Simulation summary

Q: What does PBEsol give for ordered Ga<sub>0.5</sub>Al<sub>0.5</sub>N (Pm) (+2.4% (010) biaxial strain)?
A: The energy relative to the unstrained cell is 15.18 meV/atom and the mean in-plane stress, positive in tension is 9.259 GPa.

Q: What does PBEsol give for Fe2S3 (R-3c) (+3% uniaxial strain along [0001])?
A: The energy relative to the unstrained cell is 5.964 meV/atom and the uniaxial stress, positive in tension is 4.776 GPa.

Q: What does PBE give for the potassium platinum carbide K<sub>2</sub>PtC<sub>2</sub> (P-3m1) (+1% (0001) biaxial strain)?
A: The energy relative to the unstrained cell is 0.045 meV/atom and the mean in-plane stress, positive in tension is 0.524 GPa.

Q: What does GFN1-xTB (tight binding) give for alpha-Si<sub>3</sub>N<sub>4</sub> (-0.75% (0001) biaxial strain)?
A: The energy relative to the unstrained cell is 1.423 meV/atom and the mean in-plane stress, positive in tension is -2.628 GPa.

Task: estimate the PET-OMAD-S+D3(BJ) (machine-learned potential) result for 24R-SiC (under uniaxial strain of +2.4% in the [1-100] direction).
Answer: energy relative to the unstrained cell 8.090 meV/atom and uniaxial stress, positive in tension 10.50 GPa

Q: What does MACE-MPA-0 (machine-learned potential) give for the lithium copper bismuth sulfide LiCuBi<sub>2</sub>S<sub>6</sub> (R3) (+2.4% biaxial strain in (0001), no Poisson relaxation)?
A: The energy relative to the unstrained cell is 8.992 meV/atom and the mean in-plane stress, positive in tension is 2.587 GPa.

Task: estimate the r2SCAN result for α-WO<sub>3</sub> (P4/nmm) (-1% (001) biaxial strain).
Answer: energy relative to the unstrained cell 4.328 meV/atom and mean in-plane stress, positive in tension -4.657 GPa

Task: estimate the PET-MAD-S 1.6 (machine-learned potential) result for a two-dimensional structure of Sb<sub>2</sub>SeTe<sub>2</sub> (+0.8% in-plane biaxial strain).
Answer: energy relative to the unstrained cell 0.942 meV/atom and mean in-plane stress, positive in tension 0.596 N/m